{"compound": "GeSi5", "space_group": "P2/m", "system": "Al substituting for Ge, 1 in 4", "method": "r²SCAN", "remark": "doubtful: it includes the strain energy of another functional's geometry", "substitutional energy [eV]": 0.9}
{"compound": "Mo2 Se1 Te3", "space_group": "P3m1", "system": "point defect Bi_Te (site 1 of 3), substitution level 1/12", "method": "rev-vdW-DF2", "substitutional energy [eV]": 1.3}
{"compound": "zinc-blende ZnS", "space_group": "F-43m", "system": "N substituting for S, 1 in 16", "method": "r²SCAN", "remark": "doubtful", "substitutional energy [eV]": 3.4}
{"compound": "half-Heusler ZrCoSb", "system": "point defect Si_Sb, substitution level 1/8", "method": "GGA-PBEsol", "substitutional energy [eV]": 0.8}
{"compound": "Ag2 Ga2 Se3 Te1", "space_group": "Fmm2", "system": "point defect Pb_Ga, substitution level 1/8", "method": "GGA-PBE", "remark": "doubtful: it includes the strain energy of another functional's geometry", "substitutional energy [eV]": 0.9}
{"compound": "Ge1 Pb1 Si14", "space_group": "P-42m", "system": "point defect Al_Si (site 5 of 5), substitution level 1/28", "method": "GGA-PBEsol", "remark": "doubtful: it includes the strain energy of another functional's geometry", "substitutional energy [eV]": 0.4}
{"compound": "SiGe", "space_group": "P3m1", "system": "As substituting for Ge (site 2 of 6), 1 in 18", "method": "PBE+D3(BJ)", "substitutional energy [eV]": 0.6}
{"compound": "ferroelectric LiNbO3", "space_group": "R3c", "system": "Mn substituting for Li, 1 in 8", "method": "GGA-PBE", "substitutional energy [eV]": 2.9}
{"compound": "Mo1 Se2 Te2 W1", "space_group": "P-6m2", "system": "point defect Cl_Se, substitution level 1/8", "method": "MACE-MPA-0 (machine-learned potential)", "remark": "doubtful: it includes the strain energy of another functional's geometry", "substitutional energy [eV]": 0.3}
{"compound": "PtPdSe3S", "space_group": "P21", "system": "N substituting for S, 1 in 4", "method": "rev-vdW-DF2", "substitutional energy [eV]": 2.6}
{"compound": "CSi5", "space_group": "P3m1", "system": "As substituting for Si (site 2 of 5), 1 in 20", "method": "r²SCAN", "remark": "doubtful: it includes the strain energy of another functional's geometry", "substitutional energy [eV]": 0.2}
{"compound": "Ge1 Mg1 N2", "space_group": "R-3m", "system": "point defect O_N, substitution level 1/14", "method": "DFT-LDA", "remark": "doubtful: it includes the strain energy of another functional's geometry", "substitutional energy [eV]": -1.2}
{"compound": "Ge1 Si11", "space_group": "P3m1", "system": "point defect Sb_Ge, substitution level 1/4", "method": "GGA-PBE", "remark": "doubtful: it includes the strain energy of another functional's geometry", "substitutional energy [eV]": 1.2}
{"compound": "Hf3S5Te", "system": "Sb substituting for Te in a sheet, 1 in 4", "method": "SevenNet-l3i5 (machine-learned potential)", "substitutional energy [eV]": 1.6}
{"compound": "Al3 Ga1 In2 N6", "space_group": "P3m1", "system": "point defect Se_N (site 6 of 6), substitution level 1/18", "method": "MACE-MPA-0+D3(BJ) (machine-learned potential)", "substitutional energy [eV]": 1.3}
{"compound": "1T-PtSe₂", "space_group": "P-3m1", "system": "point defect Te_Se, substitution level 1/18", "method": "PBE+D3(BJ)", "substitutional energy [eV]": 0.1}
{"compound": "α-Tl", "system": "point defect In_Tl, substitution level 1/36", "method": "PET-OMat-S (machine-learned potential)", "substitutional energy [eV]": 0.0}
{"compound": "Al3 In1 O6", "space_group": "R3", "system": "point defect Pb_In, substitution level 1/4", "method": "GGA-PBEsol", "substitutional energy [eV]": 2.9}
{"compound": "F6 Li1 P1", "space_group": "R-3", "system": "point defect Nb_P, substitution level 1/4", "method": "DFT-LDA", "remark": "doubtful: it includes the strain energy of another functional's geometry", "substitutional energy [eV]": -3.0}
{"compound": "SrCd2PAs", "space_group": "P4mm", "system": "Ga substituting for Cd, 1 in 12", "method": "GGA-PBE", "remark": "doubtful: it includes the strain energy of another functional's geometry", "substitutional energy [eV]": 0.5}
{"compound": "C2 Hf1 Zr1", "space_group": "R-3m", "system": "point defect Ti_Hf, substitution level 1/7", "method": "SevenNet-l3i5 (machine-learned potential)", "substitutional energy [eV]": 0.5}
{"compound": "Au1 Pd2 Sn2", "space_group": "P3m1", "system": "point defect In_Sn (6-fold site), substitution level 1/12", "method": "GGA-PBEsol", "substitutional energy [eV]": 0.0}
{"compound": "Mo1 N1 Ta1", "space_group": "P4/nmm", "system": "point defect C_N, substitution level 1/8", "method": "DFT-LDA", "remark": "doubtful: it includes the strain energy of another functional's geometry", "substitutional energy [eV]": 2.1}
{"compound": "Cu1 Ga8 Y2", "space_group": "Cmmm", "system": "point defect Al_Ga (site 2 of 3), substitution level 1/24", "method": "PET-OMAD-S (machine-learned potential)", "substitutional energy [eV]": 0.2}